[r2SCAN+D3(BJ)-ATM] trigonal Zr₂O (No. 164), carbon substituting for oxygen (C_{O}), 1 in 9: density of states within about 0.4 eV of the Fermi level = 0.415 states/eV per atom